Simulation summary

| Formula | Symmetry | Case | Functional | Remark | Result |
|---|---|---|---|---|---|
| 2H-WSe2 | - | chlorine-molybdenum pair (ClSe–MoW) | HSE06 | - | ε(0/+) − E_v 0.98 eV; E_c − ε(0/+) 0.47 eV |
| perovskite SrSnO3 | #62 | antisite strontium on the tin sublattice (SrSn) | r²SCAN with HSE06 band edges | further charges may be stable | unpaired electron count at charge 0 0.00; unpaired electron count at charge -1 1; unpaired electron count at charge -2 0.00 |
| Al0.75Ti0.25B2 | #191 | chemically disordered alloy | r²SCAN | - | enthalpy of mixing 36.2 meV per atom; regular solution parameter Ω 0.578 eV per shared site; volumetric mass density 3.53 g cm⁻³; relative volume deviation from Vegard's law -0.3 % |
| scheelite CaWO4 | - | tungsten vacancy (VW) | r²SCAN with HSE06 band edges | - | unpaired electron count at charge -4 0.00; unpaired electron count at charge -6 0.00 |
| (La0.35Bi0.65)2Sn2O7 | #227 | chemically disordered alloy | r²SCAN | The cell didn't keep the structure that is given, since the atoms of one kind of site moved 0.31 Å together, so its values are those of a distorted form | enthalpy of mixing -15.4 meV per atom; regular solution parameter Ω -0.373 eV per shared site; volumetric mass density 7.76 g cm⁻³; relative volume deviation from Vegard's law 1.5 % |
| Ca4SiN4(10-1) | #14 | terminated by Si over N | r²SCAN | - | depth of empty surface states below the conduction band minimum 0.14 eV; azimuthally averaged tensile surface stress -0.8 N/m |
| VSbO4(101) | #109 | terminated by half a layer of O over Sb, from the bulk band edges | r²SCAN | - | electron affinity (EA) 3.91 eV |
| YAuSn(0001) | #186 | terminated by half a layer of Y over Au and, on the other side, terminated by half a layer of Y over Sn | r²SCAN | - | average surface energy 1.31 J/m2; average of the principal surface stresses (mean of both faces, tension positive) 0.5 N/m |
| Zn2Si2As3P(11-1) | #5 | terminated by ZnSiAsP over ZnAs, from the bulk band edges | HSE06 | - | IP 5.48 eV |
| 4H-SiC | - | gallium-gallium pair (GaSi–GaSi) | HSE06 | - | pairing energy for Ga_Si^0 + Ga_Si^0 → (Ga_Si-Ga_Si)^0 (positive = bound) 0.22 eV; pairing energy for Ga_Si^- + Ga_Si^0 → (Ga_Si-Ga_Si)^- (positive = bound) 0.18 eV; pairing energy for Ga_Si^- + Ga_Si^- → (Ga_Si-Ga_Si)^2- (positive = bound) -0.56 eV |
| Hf3IrCu2Al3(11-21) | #189 | terminated by IrAl over Hf | r²SCAN | - | electron work function 4.38 eV |
| 2H-MoS2 | - | nickel interstitial defect (Ni_i), at the chemical potential limit most favorable to the defect | r²SCAN+rVV10 with HSE06 band edges | further charges may be stable | midgap formation energy 0.34 eV |
| AgCuAl2S4 | #121 | neutral silver vacancy (VAg), Ag-rich | r²SCAN | - | formation energy before relaxation 0.76 eV |
| orthorhombic CuGeO3 | - | neutral copper vacancy (VCu), Cu-rich | r²SCAN+rVV10 | - | formation energy 3.55 eV |
| LiMgInMo3O12(010) | #2 | terminated by O over 2 O and Mo | r²SCAN | - | outward displacement of the outermost O atoms relative to the slab centre 0.78 angstrom |
| As2Se3(100) | #12 | terminated by Se over As, from the bulk band edges | r²SCAN+rVV10 | - | electron affinity (EA) 4.48 eV |